First-principles data

formula; space group; case; lab value; method; remark; electron affinity [eV]
Cd5TeSe4; P3m1; (10-10) slab, top layer Cd5Te2Se3, then Cd5Se5, from the bulk band edges; -; HSE06; -; 4.80
BaMn2Si2O7; C2/c; (0 0 1) slab, top layer MnO, then O, from the bulk band edges; -; r2SCAN+U; -; 1.76
Ba2SrBN3; P4/mmm; (1 0 1) slab, top layer a half-occupied layer of Sr, then Ba, from the bulk band edges; -; HSE06; The ionisation energy lies outside the usual range, so it may be wrong; -0.34
AgFe(SO4)2; C2/m; (1 1 0) slab, top layer O, then S and O, from the bulk band edges; -; r2SCAN+U; -; 7.46
barium sulphate; Pnma; (0 0 1) slab, top layer O, then O and Ba, from the bulk band edges; -; HSE06; -; 0.00
BaNi2(PO4)2; R-3; (0001) surface, ending in half a plane of Ba over O, from the bulk band edges; -; r2SCAN+U; -; 0.70
In3GaP4; P-43m; (2 1 0) slab, top layer P, then InGa, from the bulk band edges; -; r2SCAN; -; 3.92
CaPd3Ti4O12; Im-3; (1 1 0) slab, top layer 2 O, then O, from the bulk band edges; -; HSE06; -; 4.67
monazite-type strontium chromate(VI); -; (0 0 1) slab, top layer O, then 2 O, from the bulk band edges; -; HSE06; -; 4.29
bismuth nickel oxide; P21/m; (1 1 0) slab, top layer O, then Bi2O, from the bulk band edges; -; HSE06; -; 3.73
triclinic dimagnesium diborate; -; (0 1 -1) slab, top layer O, then Mg, from the bulk band edges; -; r2SCAN; -; 0.99
51R-carborundum; -; (01-12) slab, top layer C (out of Si3C3), then SiC (out of Si5C5), Si2C2 (out of Si3C3), a half-occupied layer of Si2C2 and Si2C2, from the bulk band edges; SiC (α (hexagonal), P63mc): electron affinity 3.3 eV; r2SCAN; -; 3.58